AlPbZnZr in Pmmm | r²SCAN | distance from Pb to its farthest first-shell neighbor: 3.068 Å
Sn3Pb4S7 in Imm2, uniaxial strain ∥ [100]: -1.5% | r²SCAN | distance from Pb to its farthest first-shell neighbor: 3.009 Å | avg. transverse strain ε_T: 0.458 %